{"formula": "amorphous InGaZnO4 of low density (4.75 g/cm³)", "case": "O atom (neighbours Ga at 1.84 Å (which has 4 O), Ga at 1.89 Å (4 O), In at 2.31 Å (4 O); 3.07 Å from the defect) at an O vacancy (charge +1; the missing O was bonded to 2 In, 1 Ga and 1 Zn; nearest metals Ga at 1.9 Å, Zn at 2.4 Å, In at 2.7 Å, In at 2.8 Å and Zn at 3.4 Å)", "xc": "r2SCAN meta-GGA", "remark": "not checked against measurements; a learned potential made the glass; this form is never the stable one in HSE06", "isotropic ¹⁷O hyperfine constant a_iso [MHz]": -64.1, "¹⁷O HFC tensor principal value of least magnitude [MHz]": -48.9, "¹⁷O hyperfine tensor eigenvalue of second-largest magnitude [MHz]": -49.2, "largest-magnitude principal value of the ¹⁷O hyperfine tensor [MHz]": -94.1}